Simulation summary

| formula | space group | system | theory | remark | result |
|---|---|---|---|---|---|
| α-cristobalite SiO2(101) with 4.9 single silanols per nm² | - | band of the bend of CH bonded to two C and Ir (the 2nd highest in wavenumber of 8 such; 2 modes per cell) at the reacting site after the step O-H* + Ir(EtCp)(cod) → O-Ir(cod)* + EtCpH (cod = 1,5-cyclooctadiene), 1.6 nm² cell | r²SCAN+rVV10 | such values missed their lab check in r2SCAN+rVV10; the product may have lower forms | mean harmonic wavenumber weighted by IR intensity 1380 cm-1 |
| rhombohedral perovskite LaAlO₃ | - | N_O–V_La center, charge +1, C1 symmetry, local vibrational mode: the highest of 2 found about its light atoms | HSE06 at r²SCAN's lattice | its lab check passed, but had no case like this | harm. freq. 1124 cm-1 |
| monoclinic ZrO₂ | - | C_O–Sr_Zr center, charge +2, at a 3-fold site of O, C1 symmetry, local vibrational mode: the 3rd highest of 3 | PBEsol at r²SCAN's lattice | its lab check passed, but had no case like this; the structure may be metastable in r2SCAN | harm. freq. 828 cm-1 |
| amorphous InGaZnO₄ surface model (OH coverage = 6.9 nm⁻²) | - | band of the O-H stretch of weakly hydrogen-bonded OH bonded to In and Zn (one mode per cell) at the reacting site after the step O-H* + O-SiH2(NHtBu)* → (O)2SiH2* + tBuNH2 (earlier: SiH2(NHtBu)2 binds at O-H and loses NHtBu as tBuNH2), 1.2 nm² supercell | rev-vdW-DF2 | such values missed their lab check in r2SCAN+rVV10; one small patch, and a learned potential made the glass; the product may have lower forms | harm. freq. 3532 cm-1 |
| cubic Y₂O₃ | - | Si_Y–Si_Y center, charge +2, C1 symmetry, local vibrational mode: the 5th highest of 8 | r2SCAN | its lab check passed, but had no case like this | harm. freq. 763 cm-1; harmonic frequency with ³⁰Si replacing ²⁸Si at both Si sites of the defect 752 cm-1; harmonic frequency ω with an O atom 1.69 Å away from the defect's Si labeled as ¹⁸O instead of ¹⁶O 748 cm-1 |
| amorphous HfO2 with 6.7 OH per nm² | - | band of the O-H stretch of OH bonded to two Hf (the higher in wavenumber of 2 such; one mode per cell) at the reacting site after the step O-HfCl3* + H2O → O-HfCl2(OH)* + HCl (earlier: HfCl4 binds at O-H and loses Cl as HCl), 1.2 nm² cell | PBEsol | such values missed their lab check in r2SCAN+rVV10; one small patch, and a learned potential made the glass; the product may have lower forms | harm. freq. 3748 cm-1 |
| hydroxylated α-Al₂O₃(0001) (15.3 bridging OH/nm²) | - | band of the Mo-F stretch of F bonded to Mo (mixed with the Al-O stretch of OH bonded to two Al; the lower in wavenumber of 2 such; one mode per cell) at the reacting site before the step O-H* + O-MoF5* → (O)2MoF4* + HF (earlier: MoF6 binds at O-H and loses F as HF), 1.4 nm² supercell | PBEsol | such values missed their lab check in r2SCAN+rVV10; less sure, as it couples to atoms that were held | harm. freq. 561 cm-1 |
| amorphous Si3N4 with 4.3 NH2 and 4.3 NH per nm² | - | band of the Si-N stretch of NH bonded to two Si (mixed with the Si-N stretch of NH2 bonded to Si; one mode per cell) at the reacting site after the step N-H* + Hf(NMe2)4 → N-Hf(NMe2)3* + HNMe2, 1.2 nm² cell | rev-vdW-DF2 | such values missed their lab check in r2SCAN+rVV10; one small patch, and a learned potential made the glass; the product may have lower forms | harm. freq. 860 cm-1 |
| Si(100)-(2×1), with one NH2 and one H on each dimer, and every NH2 on the same side of the row | - | band of the bend of SiH bonded to three Si (mixed with the wag of NH2 bonded to Si; 2 modes per cell) at the reacting site after the step N-H* + SiMe3(NMe2) → N-SiMe3* + HNMe2, 1.2 nm² cell | r²SCAN+rVV10 | the product may have lower forms | mean harmonic wavenumber weighted by IR intensity 615 cm-1; harmonic wavenumber ν̃ of the deuterated analogue (D instead of H) 456 cm-1 |
| zinc-blende AlAs | F-43m | C on As's site next to a vacancy of As, charge 0, Cs symmetry, local vibrational mode: the highest of 11 found about its light atoms, mainly a stretch of Al-C | PBEsol at r²SCAN's lattice | the defect has a further local mode, which wasn't calculated | harmonic mode frequency ω (64-site supercell, Brillouin zone sampled at one point) 687 cm-1 |
| zinc-blende ZnS(110), with one H2S for each top Zn, a third of them split into SH and H | - | band of the torsion of SH2 bonded to Zn (one mode per cell) at the reacting site after the step S-H* + MoO2Cl2 → S-MoO2Cl* + HCl, 1.2 nm² cell | r²SCAN+rVV10 | the product may have lower forms; less sure, as it couples to atoms that were held | harm. freq. 306 cm-1; harmonic wavenumber ν̃ of the deuterated analogue (D instead of H) 223 cm-1 |
| Ru(0001) with 0.25 ML of O in hcp hollows, (2×2) | - | band of the antisymmetric deformation of CH3 bonded to Al and Ru (the higher in wavenumber of 2 such; one mode per cell) at the reacting site after the step AlMe3 → AlMe2* + Me*, 1.0 nm² supercell | r²SCAN+rVV10 | such values missed their lab check in r2SCAN+rVV10; the product may have lower forms | harm. freq. 1400 cm-1; harmonic wavenumber ν̃ of the deuterated analogue (D instead of H) 1020 cm-1 |
| GaN | - | Na_Ga center, charge 0, Cs but nearly C3v symmetry, local vibrational mode: the highest of 4, mainly a stretch of N-Na, in a phonon gap | HSE06 at r²SCAN's lattice | its lab check passed, but had no case like this | harm. freq. 511 cm-1 |
| 4H-SiC | - | B_Si–Mg_Si center, 4H polytype, charge 0, C1 symmetry, local vibrational mode: the 3rd highest of 3, mostly of atoms other than the defect's B, in a phonon gap | PBEsol at r²SCAN's lattice | its lab check passed, but had no case like this; the ground state's spin is unsure | harm. freq. 650 cm-1 |
| wurtzite AlN | P63mc | Ge on Al's site next to interstitial N, charge +1, Cs symmetry, local vibrational mode: the only one, mainly a stretch of N-N | PBEsol at r²SCAN's lattice | - | harm. freq. 1266 cm-1 |
| ZnO | - | Al_Zn–Cu_Zn center, charge +1, Cs symmetry, local vibrational mode: the highest of 7, mainly a stretch of O-Al | HSE06 at r²SCAN's lattice | its lab check passed, but had no case like this | harm. freq. 714 cm-1 |